Calculated properties

compound & case & functional & remark & ΔE of ligand uptake [eV] \\
\hline
(100) HfF$_{4}$ surface & reaction Hf* + CO(g) → Hf(CO)* at a top Hf atom (originally bonded to 6 F), surface unit cell of 1.52 nm² & RPBE//r2SCAN+rVV10 & not checked against measurements & 0.09 \\
β-ZrF$_{4}$ ($\bar{1}$11) surface & reaction Zr(acac)2* + F* + Hacac(g) → Zr(acac)3* + HF(g) at a top Zr atom (originally bonded to 6 F), surface unit cell of 1.80 nm² & rev-vdW-DF2//r2SCAN+rVV10 & not checked against measurements & 0.16 \\
LaCl3(10-10) & reaction La(CH3)2* + Cl* + CH4(g) → La(CH3)3* + HCl(g) at a top La atom (originally bonded to 8 Cl), 1.96 nm² cell & r2SCAN+rVV10 & not checked against measurements & 3.47 \\
chlorinated monoclinic HfO2(-111), with 9.2 Cl per nm² & reaction Hf* + Cl* + C2H6(g) → Hf(C2H5)* + HCl(g) at a top Hf atom (originally bonded to 4 O and 3 Cl), 1.31 nm² cell & HSE06-D3(BJ)//r2SCAN+rVV10 & not checked against measurements; includes the strain of a crowded layer; may include a rearrangement of the surface & 2.04 \\
(10$\bar{1}$4) MnCl$_{2}$ surface & reaction Mn(CO)* + CO(g) → Mn(CO)2* at a top Mn atom (originally bonded to 5 Cl), surface unit cell of 1.58 nm² & HSE06-D3(BJ)//r2SCAN+rVV10 & not checked against measurements; a state may be metastable & 0.35 \\
Cu(111) + adatom & reaction CuCl* + CNCH3(g) → CuCl(CNCH3)* at the added Cu atom (originally bonded to 3 Cu), surface unit cell of 1.37 nm² & rev-vdW-DF2//r2SCAN+rVV10 & not checked against measurements & -1.56 \\
bare wurtzite ZnO(10-10) & reaction ZnCl2(PMe3)* + PMe3(g) → ZnCl2(PMe3)2* at a top Zn atom (originally bonded to 3 O), 1.34 nm² cell & rev-vdW-DF2//r2SCAN+rVV10 & not checked against measurements; a state may be metastable & -1.11 \\
(0001) LaF$_{3}$ surface & reaction La(OiPr)* + F* + iPrOH(g) → La(OiPr)2* + HF(g) at a top La atom (originally bonded to 9 F), surface unit cell of 1.33 nm² & HSE06-D3(BJ)//r2SCAN+rVV10 & not checked against measurements & 0.29 \\